InCu2Sb [P-6m2] by DFT (PBEsol) => DOS near EF (about ±0.2 eV) 0.294 states/eV per atom, ⟨vF⟩ 10.09 10⁵ m/s, Hill-averaged shear modulus GH 37.09 GPa, Young's modulus (Voigt–Reuss–Hill average) 98.08 GPa, elastic tensor component C11 131.2 GPa, elastic tensor component C12 86.00 GPa
white tin (tin), biaxially strained by +4.5% in the (001) plane by DFT-LDA => DOS near EF (about ±0.2 eV) 0.527 states/eV per atom, ⟨vF⟩ 12.39 10⁵ m/s
cubic Laves phase ZrMo₂, biaxially strained by +1.2% in the (001) plane by DFT (PBE) => DOS near EF (about ±0.2 eV) 0.570 states/eV per atom, energy relative to the unstrained structure 3.748 meV per atom, avg. in-plane stress (+ = tension) 2.665 GPa
FeB-type titanium monosilicide by DFT-LDA => DOS near EF (about ±0.2 eV) 0.303 states/eV per atom